Simulation summary

a Si dangling bond (backed by one Ge, one O and one Si) near the interface of HfO2/SiO2 on Si0.5Ge0.5(001) strained to Si, 0.7 Å into the Si0.5Ge0.5 from interface 1, the upper (001) face of Si0.5Ge0.5 against SiO2, total charge 0, reaction: Si• + HF → Si-F + H by r²SCAN+rVV10 (remark: one path at one site in one model; not checked against measurements) → total-energy change from separated reactants to separated products -0.23 eV